Simulation summary

compound	space group	case	theory	density of states N(E) averaged over approximately EF ± 0.4 eV [states/eV per atom]
Zn2IrTi	F-43m, cubic	substitutional Nb impurity at the Ti site (Nb_Ti), 1 in every 8 substituted	HISS	0.495